Simulation summary

(010)-oriented ordered Al0.75In0.25N surface (Cm, #8), 4.8 Å slab by r²SCAN → EA 3.89 eV
rock-salt AgCl (Fm-3m), (110) surface, 21.2 Å film by r2SCAN+rVV10 → EA 4.28 eV; vs measured: AgCl (Fm-3m): electron affinity = 3 eV
(11-20)-oriented KO3Br surface (R3m, #160), 18.1 Å slab by r²SCAN → EA 2.14 eV
WS2, vanadium at the W position in a sheet, 8.33% V doping by HSE (remark: doubtful: the k-mesh, or the interpolation on it, may be too coarse) → EA 5.72 eV
(11-20)-oriented ordered Hg0.4Mg0.6S0.8Se0.2 surface (R3m, #160), 8.2 Å slab by GGA-PBEsol → EA 4.20 eV
(110)-oriented chalcopyrite AgInS2 surface (I-42d, #122), 8.2 Å slab by GGA-PBEsol → EA 4.63 eV
(10-10)-oriented ZnO surface, 11.2 Å slab by PBE+D3 → EA 4.79 eV; vs measured: electron affinity = 4.6 eV (single crystal, (10-10) face, sputtered and annealed, extrapolated to time zero after annealing, ARUPS)
PbSnSSe (P3m1), (11-20) surface, 6.2 Å film by GGA-PBEsol → EA 4.13 eV